First-principles data

When the (110) face of Pb₃Sn₃SeTe₅ (space group P2/m) (3.9 Å slab) is calculated with DFT-LDA, the vacuum work function is 4.37 eV.
We ran HSE06 hybrid DFT on CsZnCdBO₃Cl₂ (space group R3) (remark: doubtful: it includes the strain energy of another functional's geometry) and found that its energy of mixing ΔE_mix (reference states: CsZn₂BO₃Cl₂ and CsCd₂BO₃Cl₂, both in space group R32) is -0.650 meV per atom.
We ran r2SCAN-L on a Cr substitutional on Al (CrAl) in yttrium orthoaluminate perovskite (1-in-8 replacement) and found that its total spin moment per cell is 3 μB and its largest single-site spin moment (m_max) is 2.697 μB.
We ran HSE06 hybrid DFT on titanium trialuminide (space group Fmmm) and found that its DOS within ~0.4 eV of EF is 0.342 states/eV per atom.